Simulation summary

Mo(110)-(2×1) with 0.5 ML of O in threefold hollow sites, surface Mo atom (bonded to O and 10 Mo, and to F of the adsorbate; 1.1 Å below the adsorbate-free surface's top heavy atom; one of 4 alike) beside reacted XeF2 (split into Xe (with no bond to the surface) and 2 × F (on Mo)), coverage 0.89 × 10¹⁴ cm⁻² by r²SCAN on r²SCAN+rVV10 geometries (remark: other products may be lower) → Q_Bader of Mo (ground state) 0.52 e, QTAIM charge of Mo in the presence of the core hole, including the hole's charge 0.08 e, peak-to-peak variation of the initial-state molybdenum 3d5/2 shift among like atoms 0.13 eV